{"formula": "F-43m phase of BP with Cd-for-B substitution at 3.12% of the B positions (doping level 1.3×10²¹ cm⁻³)", "case": "periodic neutral impurities, r2SCAN lattice of the undoped host, spin-orbit coupling neglected", "xc": "TASK on r2SCAN geometries", "remark": "not checked against measurements; its carriers are neither clearly free nor bound; the valence band edge is ill-defined", "shift on doping of the lowest level into which the valence band edge splits [eV]": -0.831, "spectral weight of the lowest level into which the valence band edge splits [%]": 32, "shift on doping of the second-lowest level into which the valence band edge splits [eV]": 0.480, "spectral weight of the second-lowest level into which the valence band edge splits [%]": 63}
{"formula": "F-for-O substitution in amorphous Ga-Zn oxide with 5 Ga to every 1 Zn", "case": "relative to half a molecule each of F2 and O2, electron chemical potential at the CBM, O site originally bonded to Ga at 1.84, 1.88 and 1.90 Å", "xc": "HSE", "remark": "a learned potential made the glass; not checked against measurements; one site in one model", "formation energy (charge +1) [eV]": 0.27}
{"formula": "bilayer of MoSiGeN4 (N-Si-N-Mo-N-Ge-N from the bottom) midway between AbBcBbA BcCaCcB and AbBcBbA CaAbAaC stacking", "case": "stacking listed bottom to top, anions in uppercase", "xc": "r2SCAN+rVV10", "remark": "not checked against measurements", "energy relative to AbBcBbA BcCaCcB stacking [meV per unit cell]": 12.40, "interlayer spacing between the facing atomic planes [Å]": 3.020, "electrostatic potential step (vacuum above minus below) [mV]": -1062.5}
{"formula": "reaction H2* → 2 H* on Rh(211) precovered with 2.2 hfac per nm²", "case": "1.78 nm² cell, hfac: hexafluoroacetylacetonate", "xc": "optB88-vdW//rev-vdW-DF2", "remark": "the same calculation in rev-vdW-DF2 missed its lab check on clean surfaces' barriers; the search may have missed a lower arrangement of the layer; the clean surface's cell may differ in width", "energy of the transition state less that on the clean surface, both relative to the gas [eV]": 0.31}
{"formula": "interstitial H near the interface of amorphous Al2O3 on β-Ga2O3(-201)", "case": "4.2 Å into the amorphous Al2O3 from interface 2, bonded to 1 O at charge +1, bonded to 2 Al at charge -1", "xc": "TASK", "remark": "one site in one model; shallow levels aren't counted", "stable charge across the gap of β-Ga2O3 [e]": 1}
{"formula": "amorphous gallium zinc oxide with an atomic Ga:Zn ratio of 1:1", "case": "O atom (neighbours Ga at 1.87 Å (which has 4 O), Zn at 1.99 Å (4 O), Zn at 2.04 Å (4 O), Zn at 2.08 Å (4 O)), pristine structure from quench run 8, 1 eV line broadening, absolute energy scale set by the measured peak of ZnO", "xc": "LAK with a full core hole on r2SCAN geometries", "remark": "such values missed their lab check; a learned potential made the glass", "onset of the O K-edge absorption (where the cross-section reaches 0.25 Mb) [eV]": 532.53, "centroid of the O K-edge absorption (over 528 to 548 eV) [eV]": 538.53, "peak energy of the O K-edge absorption (1st of 2 peaks) [eV]": 534.4, "peak energy of the O K-edge absorption (2nd of 2 peaks) [eV]": 539.1}
{"formula": "the third transition state in the aqueous cleavage of the Si-N bond of Si(NH2)2(OH)-NHSiH3 (a cluster model of silicon nitride) by acid hydrolysis with H3O⁺", "case": "4 further explicit waters, etchant at 1 mol/L, associative path; at this point: 2 H transfers", "xc": "B3LYP-D4/C-PCM", "Si-N distance (bond to the leaving group) [Å]": 1.736, "magnitude of the imaginary frequency [cm-1]": 666}
{"formula": "CTi", "sg": "Fm-3m, cubic", "case": "bound S–vacancy pair, with the vacancy on the Ti site,, S in V_Ti (5 Ti, 6 C nearby), displaced host C, solution energy with vacancy formation, μ_S from S2(g), μ_Ti = elemental Ti", "xc": "r2SCAN+rVV10 on rescaled r2SCAN geometries", "remark": "not checked against measurements", "solution energy (without zero-point energy) [eV]": 5.20, "solution energy (with zero-point energy from r2SCAN) [eV]": 5.26}
{"formula": "rutile GeO2", "sg": "P42/mnm", "case": "Zn on Ge's site, charge 0, spin 1, about Cs symmetry, nucleus: O with 2 Ge at 1.82 to 1.87 Å and 1 Zn at 1.94 Å, 2.52 Å from the atom with the most spin", "xc": "r2SCAN on HSE06 geometries", "quadrupole coupling eQVzz/h of ¹⁷O [MHz]": 7.82, "net spin on the atom (in its Voronoi cell) [electrons]": 0.158}
{"formula": "Zn2SnO4 (P4122) with Ta on 25% of the Sn sites (3.1×10²¹ cm⁻³)", "case": "periodic array of neutral dopants, at the undoped r2SCAN lattice", "xc": "r²SCAN", "remark": "not checked against measurements", "mean linear lattice strain if the cell were freed [%]": 0.437, "lattice strain along c if the cell were freed [%]": 0.234, "lattice strain perpendicular to c if the cell were freed [%]": 0.538, "linear lattice strain per dopant density [Å³]": 1.42, "theoretical change in the band gap from the dopants' lattice strain alone [eV]": -0.048}
{"formula": "GaF3(01-12) with one added GaF3 unit", "case": "ligand transfer F* + Hhfac → hfac* + HF, which hands hfac to the added Ga atom (originally bonded to 6 F), 2.01 nm² cell", "xc": "RPBE//r2SCAN+rVV10", "remark": "r2SCAN+rVV10 missed its lab check on barriers; a bond has opened before the start, over an unknown barrier; a lower path may exist; a more strongly bound state lies off this path; a surface atom is also pulled from its site; the barrier may be largely the molecule's release from another site", "overall barrier (largest rise from any state to a later one, desorption included) [eV]": 0.74}
{"formula": "non-crystalline In–Ga–Zn oxide with [In]:[Ga]:[Zn] = 4:1:1", "case": "In atom (bonded to 5 O; 3.57 Å from the defect) at an O vacancy with one H 3.5 Å away (charge -1; as H on metal; the missing O was bonded to 2 In and 1 Ga; the metals nearest to the vacant site are In at 1.7 Å, In at 1.8 Å, In at 2.1 Å, In at 3.0 Å and In at 3.6 Å)", "xc": "r²SCAN", "remark": "such values missed their lab check, which had only other elements; a learned potential made the glass; it may ionize in a larger cell; metals trap two of the electrons, and in HSE06 such forms are almost never as stable as charge +1", "quadrupole coupling C_Q of ¹¹⁵In [MHz]": 209, "field-gradient asymmetry η": 0.70}
{"formula": "α-Al2O3(0001) (hydroxylated, bridging OH: 15.3 nm⁻²)", "case": "band of the antisymmetric Si-C stretch of CH3 bonded to Si (mixed with the Al-O stretch of OH bonded to two Al; 2 modes per cell) at the reacting site before the step O-SiMe3* + Al2Me6 → O-Al2Me5* + SiMe4 (earlier: SiMe3(NMe2) binds at O-H and loses NMe2 as HNMe2), lateral cell size 1.4 nm²", "xc": "r2SCAN+rVV10", "remark": "not checked against measurements", "infrared intensity (per cell, field normal to the surface) [km/mol]": 18}
{"formula": "Au/Os(0001) (single adatom)", "xc": "r2SCAN+rVV10", "distance to the nearest Os atom (at its lowest site) [Å]": 2.69, "height above the clean surface's outermost atom (at its lowest site) [Å]": 2.17, "Bader charge (at its lowest site) [e]": -0.19, "magnitude of its Hirshfeld spin moment (at its lowest site) [μB]": 0.00, "energy in the hcp hollow less that in the fcc hollow [eV]": -0.005}
{"formula": "zinc-blende GaP", "sg": "F-43m", "case": "Ti on Ga's site, charge -1, spin 1, about Td symmetry, nucleus: Ga with 4 P at 2.33 to 2.37 Å, 3.87 Å from the atom with the most spin, mean of 12 alike", "xc": "HSE", "net spin on the atom (in its Voronoi cell) [electrons]": 0.013, "net s spin on the atom (in its PAW sphere) [electrons]": 0.007, "net p spin on the atom (in its PAW sphere) [electrons]": 0.006}
{"formula": "the reaction 5 TiF4(g) + 16 Si2Cl6(g) → Ti5Si3(s) + 19 SiCl4(g) + 10 SiCl2F2(g)", "xc": "optB88-vdW//rev-vdW-DF2", "remark": "this method missed its lab check, putting depositions too far uphill", "electronic reaction energy [eV]": -2.53, "reaction free energy with each gas at 1 bar (200 °C) [eV]": -6.80, "reaction free energy with each gas at 1 bar (300 °C) [eV]": -7.59, "reaction free energy with each gas at 1 bar (400 °C) [eV]": -8.35}
{"formula": "OZn", "case": "vacancy–Ag defect pair (Vac_Zn–Ag_Zn), energetically preferred configuration in each charge state", "xc": "DD-r2SCAN", "remark": "not checked against measurements", "relaxation volume (charge 0) [Å³]": 2.8, "slope of the formation energy with tensile biaxial strain in the (001) plane (charge 0) [meV/%]": -40, "slope of the formation energy with tensile strain under uniaxial stress along [100] (charge 0, minimum over orientations) [meV/%]": -39, "slope of the formation energy with tensile strain under uniaxial stress along [100] (charge 0, maximum over orientations) [meV/%]": 3}
{"formula": "gaseous VOCl2", "case": "name: dichlorooxovanadium", "xc": "G0W0@ωB97X-D3(BJ)//ωB97X-D3(BJ)", "remark": "not checked against measurements", "binding energy of occupied level 1 (counted from the highest, with levels of like energy grouped) [eV]": 10.8, "binding energy of occupied level 2 (counted from the highest, with levels of like energy grouped) [eV]": 12.1, "binding energy of occupied level 3 (counted from the highest, with levels of like energy grouped) [eV]": 12.5, "binding energy of occupied level 4 (counted from the highest, with levels of like energy grouped) [eV]": 12.6, "binding energy of occupied level 5 (counted from the highest, with levels of like energy grouped) [eV]": 12.6, "binding energy of occupied level 6 (counted from the highest, with levels of like energy grouped) [eV]": 13.1}
{"formula": "hydroxylated α-cristobalite SiO2(101) with 4.9 single silanols per nm²", "case": "reaction O-TaCl4* + AlEt3 → O-TaEtCl3* + AlEt2Cl (ligand swap with a co-reactant; following O-H* + TaCl5 → O-TaCl4* + HCl; the grafted Ta is bonded to one O and one OH of the surface), 1.63 nm² slab cell", "xc": "transition-state theory on rev-vdW-DF2//r2SCAN+rVV10", "remark": "not checked against measurements; a lower path may exist; the products lie above the transition state", "log10 of the rate constant of crossing the barrier in s⁻¹ (from the adsorbed state, 100 °C)": 7.4, "log10 of the rate constant of crossing the barrier in s⁻¹ (from the adsorbed state, 200 °C)": 8.4, "log10 of the rate constant of crossing the barrier in s⁻¹ (from the adsorbed state, 300 °C)": 9.1, "log10 of the rate constant of crossing the barrier in s⁻¹ (from the adsorbed state, 400 °C)": 9.6}
{"formula": "gaseous GaCl(NMe2)", "case": "name: chloro(dimethylamido)gallium", "xc": "r2SCAN-D4//ωB97X-D3(BJ)", "remark": "not checked against measurements; the ion is at best metastable", "adiabatic ionization energy [eV]": 7.33}
{"formula": "gaseous Ir(SiH3)(CO)", "case": "name: carbonyl(silyl)iridium", "xc": "binary-encounter-Bethe (BEB) theory on G0W0 levels//ωB97X-D3(BJ)", "remark": "not checked against measurements", "peak total electron-impact ionization cross section [Å²]": 15.5, "electron energy at the peak of the ionization cross section [eV]": 68}
{"formula": "As2Se3", "sg": "C2/m, monoclinic", "case": "Li at an interstitial site, μ_i = μ_i(pure element) for every species", "xc": "r2SCAN+rVV10 with HSE06 band edges", "remark": "a lower state may be missing; not checked against measurements", "formation energy with Fermi level in mid gap [eV]": -1.65, "most stable charge with Fermi level in mid gap [e]": 1}
{"formula": "GaN in the flat-layer P6_3/mmc-type hexagonal structure (planarity imposed), with Mg on 16.7% and Hf on 16.7% of cation sites", "case": "ε_xx = ε_yy = +2% referred to the wurtzite phase's (0001) plane, one SQS realization, Ga32Mg8Hf8N48", "xc": "r2SCAN+rVV10", "mean Bader charge of Ga [e]": 1.68, "mean Bader charge of Mg [e]": 1.70, "mean Bader charge of Hf [e]": 2.35, "mean Bader charge of N [e]": -1.80}
{"formula": "Mo(C6H6)2 on Mo(110) with 9.1 preadsorbed CO per nm²", "case": "simulation cell of 1.75 nm² in the surface plane", "xc": "rev-vdW-DF2", "remark": "the program warned about an electronic state", "net Bader charge on the adsorbate [e]": 0.15, "work function change on adsorption [eV]": -1.47, "highest harmonic wavenumber of the adsorbate [cm-1]": 3128}